zinc-blende ZnSe (F-43m), In on Zn's site, charge +1, no free-carrier scattering by HSE06 (partly with r2SCAN force constants) + T-matrix and Boltzmann transport (remark: the same calculation in r2SCAN missed its lab check on dopants that give free carriers; the defect's scattering is probably a little low) => critical defect density nc for a 10% loss of lattice thermal conductivity (LTC) at room temperature 7.4e+19 cm⁻³
sapphire (alumina), cobalt at an interstitial site, q = +1, S = 2/2, without phonon–carrier scattering, orientational average by HSE06 (partly with r2SCAN force constants) + T-matrix and Boltzmann transport (remark: the same calculation in r2SCAN missed its lab check on dopants that give free carriers; the defect's scattering is probably a little low; leaves out scattering by the defect's spin or reorientation) => critical defect density nc for a 10% loss of lattice thermal conductivity (LTC) at room temperature 3.2e+19 cm⁻³, critical defect density nc for a 50% loss of lattice thermal conductivity (LTC) at room temperature 5.5e+20 cm⁻³
hexagonal indium nitride, substitutional zirconium impurity at the indium site, q = +1, without phonon-carrier scattering, orientational average by PBEsol (partly with r2SCAN force constants) + T-matrix and Boltzmann transport (remark: the same calculation in r2SCAN missed its lab check on dopants that give free carriers; the defect's scattering is probably a little low; the host's gap nearly or wholly closes in this functional) => critical defect density nc for a 10% loss of lattice thermal conductivity (LTC) at room temperature 1.9e+19 cm⁻³, critical defect density nc for a 50% loss of lattice thermal conductivity (LTC) at room temperature 3.8e+20 cm⁻³
3C-gallium phosphide, boron at an interstitial site, q = +1, without phonon-carrier scattering by HSE06 (partly with r2SCAN force constants) + T-matrix and Boltzmann transport (remark: the same calculation in r2SCAN missed its lab check on dopants that give free carriers; the defect's scattering is probably a little low; from a small supercell, whose images affect the defect strongly) => critical defect density nc for a 10% loss of lattice thermal conductivity (LTC) at room temperature 8.2e+17 cm⁻³, critical defect density nc for a 50% loss of lattice thermal conductivity (LTC) at room temperature 1.6e+19 cm⁻³
C (Fd-3m), interstitial F, charge -1, no free-carrier scattering by HSE06 (partly with r2SCAN force constants) + T-matrix and Boltzmann transport (remark: the same calculation in r2SCAN missed its lab check on dopants that give free carriers; may not be converged in the phonon mesh; from a small supercell, whose images affect the defect strongly; rough, as an atom is too loosely held to be harmonic) => critical defect density nc for a 10% loss of lattice thermal conductivity (LTC) at room temperature 3.3e+18 cm⁻³, critical defect density nc for a 50% loss of lattice thermal conductivity (LTC) at room temperature 5.2e+19 cm⁻³
indium gallium zinc oxide (R3m, No. 160), substitutional sodium impurity at the indium site, ordered structure, neutral defect, directionally averaged by PBEsol (partly with r2SCAN force constants) + T-matrix and Boltzmann transport (remark: the same calculation in r2SCAN missed its lab check; the real, disordered material conducts heat much less well) => critical defect density nc for a 10% loss of lattice thermal conductivity (LTC) at room temperature 1.6e+19 cm⁻³, critical defect density nc for a 50% loss of lattice thermal conductivity (LTC) at room temperature 2.6e+20 cm⁻³
4H-SiC (P63mc), Fe on Si's site, 4H polytype, hexagonal (h) Si site, charge +2, 2 unpaired electrons, no free-carrier scattering, averaged over directions by HSE06 (partly with r2SCAN force constants) + T-matrix and Boltzmann transport (remark: the same calculation in r2SCAN missed its lab check on dopants that give free carriers; the defect's scattering is probably a little low; leaves out scattering by the defect's spin or reorientation; from a small supercell, whose images affect the defect strongly) => critical defect density nc for a 10% loss of lattice thermal conductivity (LTC) at room temperature 5e+18 cm⁻³, critical defect density nc for a 50% loss of lattice thermal conductivity (LTC) at room temperature 8.9e+19 cm⁻³
diamond cubic silicon, substitutional nickel atom, q = -1, S = 1/2, no scattering by free electrons or holes by r2SCAN + T-matrix and Boltzmann transport (remark: this method missed its lab check on dopants that give free carriers; leaves out scattering by the defect's spin or reorientation; rough, as its electronic state depends on the k-points; sensitive to a small gap between the defect's levels) => critical defect density nc for a 10% loss of lattice thermal conductivity (LTC) at room temperature 1.1e+18 cm⁻³, critical defect density nc for a 50% loss of lattice thermal conductivity (LTC) at room temperature 2.5e+19 cm⁻³